Computed values

amorphous TaGaBiOx (Ta:Ga:Bi = 52:26:22) | r²SCAN+rVV10 (remark: a learned potential made the glass) | mass per unit volume: 7.34 g cm⁻³
amorphous In9Se91 | r²SCAN+rVV10 (remark: a learned potential made the glass) | mass per unit volume: 4.49 g cm⁻³